Simulation summary

* GaN, vacancy on the gallium sublattice (V_Ga), charge -1, spin 1, about Cs symmetry: PBEsol on HSE06 geometries total spin population on the Ga atoms 0.01 electrons, total spin population on the N atoms 1.99 electrons
* InGaZnO₄ [P2/m, No. 10], hydrogen-vacancy pair (Hᵢ–V_In), Ga and Zn ordered in rows, charge -1, spin 1/2, on the In site with 6 O at a mean 2.19 Å, about Cs symmetry: PBEsol on HSE06 geometries total spin population on the Ga atoms 0.00 electrons, total spin population on the H atoms 0.00 electrons, total spin population on the In atoms -0.01 electrons, total spin population on the O atoms 0.94 electrons, total spin population on the Zn atoms 0.07 electrons